Formula, Symmetry, Functional, net spin moment [μB per atom]
I3 K1, Cmcm, r2SCAN+rVV10, 0.00
Ba6 Bi3 K1 Mg1 Te3, R3, r2SCAN+rVV10, 0.00
In1 Mg3 N1, Pm3̄m, DFT (r2SCAN), 0.00
Al11 Cu1 Mo5 Zn3, C2, DFT (r2SCAN), 0.00
Zr3Nb2Ga3B, P63/mcm, DFT (r2SCAN), 0.00
Al1 O1 Sn1 Ta1 Ti5, Pmn2₁, DFT-PBEsol, 0.00
F1 Ga3 O4, Pnnm, DFT (r2SCAN), 0.00
S3 Ti1, P2₁/m, r2SCAN+rVV10, 0.00